First-principles data

formula, space group, theory, bulk modulus K [GPa]
tetragonal TiNi2ZnAl4, I4/mmm, r²SCAN, 134
Sr3Pt8In, R3m, r²SCAN, 138
orthorhombic Pt7Ag5, Pmm2, r²SCAN, 185
orthorhombic Ti4N3, Cmmm, r²SCAN, 240
tetragonal LaIr2GaSn, P4/nmm, r²SCAN, 139
tetragonal FePd3Pt4, I4/mmm, r²SCAN, 225
Mg2ZrPt, F-43m, r²SCAN, 110
Y2Pd2Ga, Immm, r²SCAN, 102